Computed values

- hexagonal PbNb2S3 (P-6m2, no. 187): DFT (PBE) average volume per atom 20.1 Å^3/atom
- tetragonal CsFeF4 (P4/mmm, no. 123): r2SCAN meta-GGA theoretical bandgap energy 2.43 eV